DFT results

When Cs2TlLaF6 (P21/c) is calculated with r2SCAN, the field gradient Vzz (Cs) is -4.46 ×10²¹ V/m², the field gradient's asymmetry (Cs) is 0.37, the quadrupole coupling size (Cs) is 0.370 MHz, the highest NQR line (Cs) is 0.078 MHz, the field gradient Vzz (Tl) is -2.16 ×10²¹ V/m² and the field gradient's asymmetry (Tl) is 0.79. We ran r2SCAN on Ti<sub>2</sub>LiNa<sub>3</sub>O<sub>6</sub> (No. 12) and found that its volume is 10.3 Å³ per atom.